Simulation summary

Task: estimate the r²SCAN+rVV10 result for In8WSSe6 [P3m1].
Answer: unit cell dimension a 3.969 Å, c-axis lattice parameter 32.80 Å, density ρ 5.967 g/cm³, nearest-neighbor distance averaged over all atoms 2.621 Å, shortest Se nearest-neighbour distance 2.464 Å and longest Se–neighbour distance in the first coordination sphere 2.638 Å

Task: estimate the PBE+U result for MgFeAs2O7 [C2].
Answer: unit cell dimension a 6.701 Å, b 8.722 Å, c-axis lattice parameter 4.824 Å and β (conventional cell) 102.9 degrees

Q: What does GGA-PBEsol give for MgCdZnO3 [Cm] (+3% uniaxial strain along [001])?
A: The unit cell dimension a is 11.04 Å, the b is 3.281 Å, the c-axis lattice parameter is 4.864 Å, the density ρ is 5.246 g/cm³, the nearest-neighbor distance averaged over all atoms is 2.008 Å and the shortest O nearest-neighbour distance is 1.964 Å.

Task: estimate the GGA-PBE result for Mn3Ir2Al3 [P-6m2].
Answer: unit cell dimension a 4.250 Å, c-axis lattice parameter 7.803 Å, density ρ 8.574 g/cm³, nearest-neighbor distance averaged over all atoms 2.502 Å, shortest Al nearest-neighbour distance 2.454 Å and longest Al–neighbour distance in the first coordination sphere 2.805 Å

Q: What does r²SCAN give for SnSi11 [C222] (biaxial ε∥ = +0.8%, (001) plane)?
A: The unit cell dimension a is 2.739 Å, the b is 6.912 Å, the c-axis lattice parameter is 20.89 Å, the density ρ is 3.591 g/cm³, the nearest-neighbor distance averaged over all atoms is 2.502 Å and the shortest Sn nearest-neighbour distance is 2.739 Å.

Q: What does GGA-PBEsol give for cubic PbHfO3 (under 6 GPa)?
A: The unit cell dimension a is 4.082 Å, the density ρ is 10.59 g/cm³, the nearest-neighbor distance averaged over all atoms is 2.210 Å, the shortest O nearest-neighbour distance is 2.041 Å, the longest O–neighbour distance in the first coordination sphere is 2.041 Å and the volumetric strain is -3.065 %.

Task: estimate the LDA result for ZrTa3AlC5 [R3m].
Answer: unit cell dimension a 3.137 Å, c-axis lattice parameter 38.33 Å, density ρ 11.00 g/cm³, nearest-neighbor distance averaged over all atoms 2.204 Å, shortest Ta nearest-neighbour distance 2.195 Å and longest Ta–neighbour distance in the first coordination sphere 2.216 Å

Q: What does GGA-PBEsol give for ordered In0.25Al0.75As [Cm] (-1% strain applied along the [001] axis)?
A: The unit cell dimension a is 13.58 Å, the b is 4.102 Å, the c-axis lattice parameter is 7.005 Å, the density ρ is 4.285 g/cm³, the nearest-neighbor distance averaged over all atoms is 2.469 Å and the shortest In nearest-neighbour distance is 2.587 Å.

Task: estimate the PBE+D3(BJ) result for MoReTe4 [P-6m2] (under 3 GPa).
Answer: unit cell dimension a 3.435 Å, c-axis lattice parameter 13.18 Å, density ρ 9.774 g/cm³, nearest-neighbor distance averaged over all atoms 2.688 Å, shortest Re nearest-neighbour distance 2.682 Å and longest Re–neighbour distance in the first coordination sphere 2.682 Å

Task: estimate the GGA-PBE result for greenockite (CdS).
Answer: unit cell dimension a 4.203 Å, c-axis lattice parameter 6.840 Å, density ρ 4.584 g/cm³, nearest-neighbor distance averaged over all atoms 2.569 Å, shortest S nearest-neighbour distance 2.569 Å and longest S–neighbour distance in the first coordination sphere 2.576 Å
Experimentally, CdS (P63mc) has a = 4.15 Å (hP4) and a density of 4.82 g/cm³ (greenockite, hexagonal).

Q: What does GGA-PBEsol give for anatase-type SnO2 (-1% strain applied along the [110] axis)?
A: The unit cell dimension a is 4.005 Å, the c-axis lattice parameter is 10.29 Å, the density ρ is 6.063 g/cm³, the nearest-neighbor distance averaged over all atoms is 2.061 Å, the shortest Sn nearest-neighbour distance is 2.061 Å and the longest Sn–neighbour distance in the first coordination sphere is 2.085 Å.
Experiment gives unstrained SnO2 (cassiterite, P42/mnm) a density of 6.99 g/cm³ (gem-quality mineral).

Task: estimate the GGA-PBEsol result for MnCoSn2 [Fm-3m] (biaxial ε∥ = -2.4%, (111) plane) (remark: not the ground state).
Answer: unit cell dimension a 6.194 Å, density ρ 9.819 g/cm³, nearest-neighbor distance averaged over all atoms 2.671 Å, shortest Mn nearest-neighbour distance 2.673 Å, longest Mn–neighbour distance in the first coordination sphere 2.710 Å and lattice strain perpendicular to the (111) planes -0.712 %

Q: What does GGA-PBEsol give for ordered W0.6Mo0.4 [Fmmm]?
A: The unit cell dimension a is 3.145 Å, the b is 4.450 Å, the c-axis lattice parameter is 22.27 Å, the density ρ is 15.84 g/cm³, the nearest-neighbor distance averaged over all atoms is 2.724 Å and the shortest Mo nearest-neighbour distance is 2.723 Å.

Task: estimate the GGA-PBEsol result for L10 FePt.
Answer: unit cell dimension a 2.684 Å, c-axis lattice parameter 3.720 Å, density ρ 15.55 g/cm³ and nearest-neighbor distance averaged over all atoms 2.657 Å
In the lab, FePt (P4/mmm) shows a = 2.72, c = 3.72 Å (tetragonal, primitive tetragonal cell, X-ray powder diffraction). In the lab, FePt (tetraferroplatinum, tetragonal, P4/mmm) shows a density of 15.16 g/cm³.

Q: What does r²SCAN+D3(BJ) give for 3R-GaSe?
A: The unit cell dimension a is 3.754 Å, the c-axis lattice parameter is 24.09 Å, the density ρ is 5.040 g/cm³ and the nearest-neighbor distance averaged over all atoms is 2.443 Å.
Experiment gives it a = 3.75, c = 23.91 Å (rhombohedral, 12 atoms per hexagonal cell, Se-rich, 52 to 53.5 at.% Se). Experiment gives GaSe (hexagonal) a density of 5.03 g/cm³ (300 K).

Task: estimate the PBE+D3(BJ) result for ordered SnS1.5Se0.5 [P3m1] (under 4 GPa).
Answer: unit cell dimension a 3.657 Å, c-axis lattice parameter 10.99 Å, density ρ 5.381 g/cm³, nearest-neighbor distance averaged over all atoms 2.587 Å, shortest Se nearest-neighbour distance 2.668 Å and longest Se–neighbour distance in the first coordination sphere 2.668 Å

Q: What does GGA-PBEsol give for ordered Si1.5Ge0.5C [P3m1] (under 1.5 GPa) (remark: doubtful: the k-mesh, or the interpolation on it, may be too coarse)?
A: The unit cell dimension a is 3.051 Å, the c-axis lattice parameter is 19.07 Å, the nearest-neighbor distance averaged over all atoms is 2.043 Å and the longest Si–neighbour distance in the first coordination sphere is 2.627 Å.

Q: What does GGA-PBEsol give for ordered Mg0.5Zn0.5O [Cm] (-2% strain applied along the [100] axis)?
A: The unit cell dimension a is 11.48 Å, the b is 3.294 Å, the c-axis lattice parameter is 5.618 Å, the density ρ is 4.293 g/cm³, the nearest-neighbor distance averaged over all atoms is 1.965 Å and the shortest O nearest-neighbour distance is 1.959 Å.

Task: estimate the GGA-PBEsol result for GeSnHf2O6 [P4/mmm] (under 2 GPa).
Answer: unit cell dimension a 4.077 Å, c-axis lattice parameter 8.154 Å, density ρ 7.892 g/cm³, nearest-neighbor distance averaged over all atoms 2.201 Å and average distance from the Ge site to its 12 nearest neighbors 2.867 Å

Task: estimate the PBE+D3(BJ) result for MoReS4 [P-6m2].
Answer: unit cell dimension a 3.142 Å, c-axis lattice parameter 11.94 Å, density ρ 6.676 g/cm³, nearest-neighbor distance averaged over all atoms 2.398 Å, shortest Re nearest-neighbour distance 2.397 Å and longest Re–neighbour distance in the first coordination sphere 2.397 Å

Task: estimate the GGA-PBE result for ordered In0.5Ga0.5Te [I222] (biaxial ε∥ = +2%, (100) plane).
Answer: unit cell dimension a 6.924 Å, b 8.540 Å, c-axis lattice parameter 8.628 Å, density ρ 5.726 g/cm³, nearest-neighbor distance averaged over all atoms 2.902 Å and shortest In nearest-neighbour distance 2.841 Å

Q: What does GGA-PBE give for ErMnBC [P41]?
A: The unit cell dimension a is 3.773 Å and the c-axis lattice parameter is 14.69 Å.

Task: estimate the GGA-PBEsol result for Fe3PtNi8 [C2/m].
Answer: unit cell dimension a 8.685 Å, b 5.018 Å, c-axis lattice parameter 6.116 Å, density ρ 10.37 g/cm³, nearest-neighbor distance averaged over all atoms 2.466 Å and β (conventional cell) 90.00 degrees

Task: estimate the PBE+U result for Co3VAsO8 [C2/m].
Answer: unit cell dimension a 11.62 Å, b 6.087 Å, c-axis lattice parameter 8.337 Å and β (conventional cell) 90.00 degrees

Task: estimate the GGA-PBEsol result for spinel Co3O4.
Answer: unit cell dimension a 7.972 Å, density ρ 6.313 g/cm³, nearest-neighbor distance averaged over all atoms 1.897 Å, shortest O nearest-neighbour distance 1.895 Å and longest O–neighbour distance in the first coordination sphere 1.900 Å
Experiment gives it a = 8.09 Å (H1_1 (spinel type), diffraction) and a density of 6.07 g/cm³ (cubic, 298 K).

Task: estimate the GGA-PBE result for K6NiBi5 [Pmmn].
Answer: unit cell dimension a 5.578 Å, b 14.92 Å and c-axis lattice parameter 11.93 Å

Q: What does GGA-PBE give for LaYGa2O6 [P4/mmm] (under 3 GPa)?
A: The unit cell dimension a is 5.457 Å, the c-axis lattice parameter is 3.850 Å, the density ρ is 6.711 g/cm³, the nearest-neighbor distance averaged over all atoms is 2.084 Å, the shortest Ga nearest-neighbour distance is 1.925 Å and the longest Ga–neighbour distance in the first coordination sphere is 1.930 Å.

Q: What does GGA-PBE give for PtNiSi2 [Pmn21] (+1.5% strain applied along the [010] axis)?
A: The unit cell dimension a is 3.492 Å, the b is 5.485 Å, the c-axis lattice parameter is 5.823 Å, the density ρ is 9.230 g/cm³, the nearest-neighbor distance averaged over all atoms is 2.368 Å and the shortest Ni nearest-neighbour distance is 2.367 Å.

Task: estimate the r²SCAN result for Pb2GeSi5 [Cm] (-3% uniaxial strain along [010]).
Answer: unit cell dimension a 8.190 Å, b 8.022 Å, c-axis lattice parameter 5.901 Å, density ρ 5.375 g/cm³, nearest-neighbor distance averaged over all atoms 2.451 Å and shortest Si nearest-neighbour distance 2.388 Å

Task: estimate the GGA-PBEsol result for GaAlNAs [P3m1] (biaxial ε∥ = +1.6%, (0001) plane).
Answer: unit cell dimension a 3.577 Å, c-axis lattice parameter 5.931 Å, density ρ 4.691 g/cm³, nearest-neighbor distance averaged over all atoms 2.093 Å, shortest Ga nearest-neighbour distance 1.968 Å and longest Ga–neighbour distance in the first coordination sphere 1.968 Å

Q: What does r²SCAN give for GeBiSbTe4 [C2/m] (biaxial ε∥ = -1%, (010) plane)?
A: The unit cell dimension a is 26.46 Å, the b is 4.342 Å, the c-axis lattice parameter is 7.450 Å, the density ρ is 7.127 g/cm³, the nearest-neighbor distance averaged over all atoms is 2.994 Å and the shortest Ge nearest-neighbour distance is 2.924 Å.

Q: What does LDA give for FePtNi2 [Pmmm]?
A: The unit cell dimension a is 2.582 Å, the b is 3.474 Å, the c-axis lattice parameter is 5.174 Å, the density ρ is 13.18 g/cm³, the nearest-neighbor distance averaged over all atoms is 2.462 Å and the shortest Pt nearest-neighbour distance is 2.570 Å.